First-principles data

Formula & Space group & Case & Theory & Remark & Result \\
\hline
PbHgSe2 & I-42d, No. 122 & - & PBEsol & - & electron band mass 0.43 m_e \\
Mo4SSe6Te & Cm, No. 8 & - & GFN1-xTB (tight binding) & doubtful: it relaxed to a cell whose proportions differ from the given one's by over 8% & hole effective mass (harmonic mean over directions) 1.153 m_e \\
BaHfN2O8 & P-3m1, No. 164 & - & HSE06 & doubtful & hole effective mass (harmonic mean over directions) 2.906 m_e \\
Sr2ScTaO6 & P4/mmm & - & SevenNet-0 (machine-learned potential) & - & bulk modulus K 149 GPa \\
HfNbTaTiC4 & P-1, No. 2 & - & LDA & - & density of states within about 0.4 eV of the Fermi energy 0.298 states/eV per atom \\
Hg3Be5S7Se & P3m1 & +1.6% biaxial strain in the (10-10) plane & CAM-B3LYP & - & theoretical minimum direct energy gap 3.890 eV \\
orthorhombic MgSiN2 & Pna21, No. 33 & -0.8% uniaxial strain along [001] & HSE06 & - & V/N 10.5 Å³/atom \\
Fe3SnGe & R-3m, No. 166 & spins 120° order & r2SCAN & - & density of states within about 0.2 eV of the Fermi energy 0.770 states/eV per atom; largest on-site spin moment 2.406 μ_B \\